Formula & Space group & System & Theory & Remark & Result & experiment \\
\hline
MgTi5O11 & Cmc2_1, No. 36 & - & r2SCAN & - & modulus of rigidity (G) 62 GPa; Young's modulus 161 GPa & - \\
BaCuTe2 (1 1 0) surface & P4/nmm, No. 129 & - & r2SCAN & - & work function Φ 4.8 eV & - \\
MgHgS2 & P-4m2, No. 115 & - & an optimally tuned hybrid (PBE-based) & - & optimally tuned α_SR 28.8 %; second central moment of the Wannier function used in the tuning procedure 3.68 Å² & - \\
AZTS (Ag2ZnSnS4) & I-42m, No. 121 & - & AMSET without the carriers' screening of phonons (r2SCAN's bands fitted to HSE06's, with spin-orbit coupling) & - & POP share of the total electron scattering rate at 600 K (pure crystal) 94 %; best-to-worst-axis S²σ ratio at 600 K from AMSET, at the electron concentration that maximizes the best-axis S²σ 1.3; AMSET power factor at 600 K and optimal electron doping along the most favourable axis 5.1 μW/(cm K²); electrical conductivity at an electron concentration of 10¹⁹ cm⁻³ and 600 K (AMSET) 127 S/cm; electron drift mobility μ computed using AMSET at a carrier density of 10¹⁹ cm⁻³ and 600 K 79 cm²/(V s) & - \\
Mg2SnSiN4 & Pmn2_1, No. 31 & plane: (1 0 0), donors: 10, acceptors: 10, bias: 0.6, permittivity: 11.3 & Kwant, on bands from HSE06 with spin-orbit coupling & or more, with a chosen permittivity of 11.3 & zero-bias tunneling resistance 5 log₁₀ of Ω cm² & - \\
Ca2AsI & R-3m, No. 166 & - & derived from AMSET without the carriers' screening of phonons (r2SCAN's bands fitted to HSE06's, with spin-orbit coupling), and from the phonons' Boltzmann equation (r2SCAN) & - & dimensionless figure of merit at 600 K, optimised over electron concentration, with the phonon thermal conductivity scaled from 300 K 0.398 & - \\
defect chalcopyrite ZnGa2Te4 & I-4 & - & HSE06 & - & net magnetic moment μ 0.0 μ_B/atom & - \\
Cd3(TeO3)2Cl2 & C2/m, No. 12 & - & DD-r2SCANH with spin-orbit coupling & - & smallest vertical gap relative to the band gap E_g, both from DD-r2SCANH 0.02 eV & - \\
Zr2NiSi & P2_1/m, No. 11 & - & r2SCAN & - & lowest principal value of ρ_e-ph at 300 K from the r2SCAN functional 41.72 micro-ohm cm & - \\
KIO3 & R3c & - & DD-r2SCANH with spin-orbit coupling & - & computed E_gap 5.2 eV & KIO3 (P1): optical gap = 4.02 eV (single crystal, 298 K, optical absorption edge) \\
Gd4Mo4O11 & Pbam, No. 55 & - & r2SCAN+U & - & net magnetic moment μ 0.0 μ_B/atom & - \\
Ru3AlSi2 & P4/mmm & - & r2SCAN & - & B_0 259 GPa & - \\